Crystal	System	Theory	Remark	Transition level above valence band of amorphous InGa3Zn2O8 (0/-1) [eV]	Transition level above valence band of amorphous InGa3Zn2O8 (-1/-2) [eV]
O interstitial near the amorphous HfO2/amorphous InGa3Zn2O8 interface	0.3 Å into the amorphous InGa3Zn2O8 from interface 1, bonded to 1 O + 2 Zn at charge +1, bonded to 2 Hf + 2 Zn at charge -2	HISS	one site in one model; a metastable level in HSE06; includes a wider rearrangement of the stack; the same calculation in HSE06 missed its lab check	2.60	2.06